Calculations on Hf3Ru4Ge in Pmmm with r2SCAN yield a plasma frequency of 1.72 eV, a rms Fermi velocity of 4.96 ×10⁵ m/s, a resistivity times mean free path of 88.5 ×10⁻¹⁶ Ω m², a lowest plasma frequency of 1.52 eV, a highest plasma frequency of 2.03 eV and a resistivity times mean free path along best axis of 64.7 ×10⁻¹⁶ Ω m².
Calculations on Pd7Cu4Ga in P-3m1 with r2SCAN yield a unscreened plasma energy of free electrons of 4.68 eV, a least unscreened plasma energy over polarisations of 4.40 eV, a plasmonic quality −ε1/ε2 at 633 nm of 0.59, a sunlight absorbed by an opaque piece of 34 %, a daylight through a 10 nm film of 29 % and a width of hyperbolic range of 0.00 eV.
Calculations on ScNi3Si2 (scandium nickel silicide) in P6/mmm, No. 191 with r2SCAN yield a formation energy of -0.71 eV per atom.
Calculations on NpP2O6F2 in C2/m, No. 12 with r2SCAN+rVV10 shifted to the HSE06 gap yield a refractive index at long wavelengths of 1.64, an electronic permittivity of 2.70, a refractive index at 589 nm of 1.66, a birefringence at long wavelengths of 0.082, a birefringence at 589 nm of 0.091 and a Abbe number of 49.
Calculations on CsBiZn2Cl8 (cesium bismuth zinc chloride) in R-3, No. 148 with r2SCAN+rVV10 yield a mean Bader basin volume (Cs) of 37.1 Å³, a mean Bader basin volume (Bi) of 20.3 Å³, a mean Bader basin volume (Zn) of 12.6 Å³ and a mean Bader basin volume (Cl) of 30.8 Å³.
With r2SCAN+rVV10, we obtain for Tl2Sc2US6 (thallium scandium uranium sulfide) in C2/m, No. 12 a hole mass (along b) of 6.1 m_e and a hole mass (normal to the bc plane) of 13 m_e.
With r2SCAN, we obtain for intermetallic Fe2NiPd6 in Fmmm, No. 69 an elastic constant (C11) of 238 GPa, an elastic constant (C12) of 166 GPa, an elastic constant (C13) of 137 GPa, an elastic constant (C22) of 232 GPa, an elastic constant (C23) of 160 GPa and an elastic constant (C33) of 239 GPa.
Calculations on Cs2AgAuH6 (cesium silver gold hydride) in I4/mmm, No. 139 with r2SCAN yield a mean Bader charge (Cs) of 0.82 e, a mean Bader charge (Ag) of 0.05 e, a mean Bader charge (Au) of 0.05 e and a mean Bader charge (H) of -0.29 e.
Calculations on Rb6PuI8 (rubidium plutonium iodide) in R-3, No. 148 with r2SCAN+U yield a nearest neighbours (Pu–I) of 3.27 Å and a nearest neighbours (Rb–I) of 3.69 Å.
With r2SCAN, we obtain for BaRh2Ge2 (barium rhodium germanide) in P2_1/c, No. 14 a states at the Fermi level per eV per atom of its element (Ba 5d) of 0.34, a states at the Fermi level per eV per atom of its element (Rh 4d) of 0.33, a states at the Fermi level per eV per atom of its element (Ge 4s) of 0.030 and a states at the Fermi level per eV per atom of its element (Ge 4p) of 0.27.
Calculations on Pb2CrF7 (lead chromium fluoride) in P2_1/c, No. 14 with r2SCAN+U yield a shear modulus of 10.9 GPa, a Young's modulus of 29.8 GPa, a Poisson ratio of 0.36, a density of 6.83 g/cm³, a hydrostatic bulk modulus of 22.3 GPa and a universal anisotropy index of 26.
With r2SCAN, we obtain for ScRuAs in Ima2 a mean Bader basin volume (Sc) of 10.3 Å³, a mean Bader basin volume (Ru) of 18.6 Å³ and a mean Bader basin volume (As) of 19.4 Å³.
With r2SCAN, we obtain for MnS in Amm2 an electrons per atom (filled shells, Mn 3d) of 5.4, a band centre from the valence band top (filled shells, Mn 3d) of -3.02 eV, an electrons per atom (filled shells, S 3p) of 5.0 and a band centre from the valence band top (filled shells, S 3p) of -3.47 eV.
With r2SCAN+rVV10, we obtain for C6H15NO8 in P2_1, No. 4 an electron density of states mass of 8.9 m_e, an effective density of conduction states at 300 K of 6.6e+20 per cm³, a distance to the next conduction band of 0.03 eV, a hole mass of 12 m_e, a hole density of states mass of 17 m_e and an effective density of valence states at 300 K of 1.7e+21 per cm³.
With r2SCAN, we obtain for CaMgAu6 in P4/mmm a states at Fermi level with spin-orbit coupling of 0.35 per eV per atom.
With r2SCAN, we obtain for intermetallic Ta2Pd3 in I4/mmm, No. 139 a bulk modulus of 206 GPa.
Calculations on intermetallic NbV5Ir2 in P-4m2, No. 115 with r2SCAN yield a bulk modulus of 250 GPa.
Calculations on TmH3 in P-3c1 with r2SCAN yield a states at the Fermi level of 0.007 per eV per atom.
Calculations on BaYPt10 in Pmmm with r2SCAN yield a computed band gap of 0.00 eV.
Calculations on Na2MgNpSe4 (sodium magnesium neptunium selenide) in P2/m, No. 10 with r2SCAN shifted to the HSE06 gap yield a refractive index at 589 nm (at 35° from c) of 2.45, a refractive index at 589 nm (along b) of 2.70 and a refractive index at 589 nm (at 16° from a) of 2.74.
With r2SCAN, we obtain for intermetallic SrIr2Ga3 in Cmcm, No. 63 a states at the Fermi level per eV per atom of its element (Sr 4d) of 0.36, a states at the Fermi level per eV per atom of its element (Ir 5d) of 0.41, a states at the Fermi level per eV per atom of its element (Ga 4s) of 0.028 and a states at the Fermi level per eV per atom of its element (Ga 4p) of 0.23.
Calculations on intermetallic V2CrRu3 in Cmmm, No. 65 with r2SCAN yield a volume of 13.4 Å³ per atom.
With r2SCAN, we obtain for EuMoO4Cl in P-1 an effective density of valence states at 300 K of 3.3e+20 per cm³, a distance to the next valence band of its spin of 0.09 eV and a distance to the valence top of the other spin of 0.14 eV.
With r2SCAN, we obtain for intermetallic Mg3ZrAu2 in Pmc2_1, No. 26 a states at the Fermi level of 0.51 per eV per atom.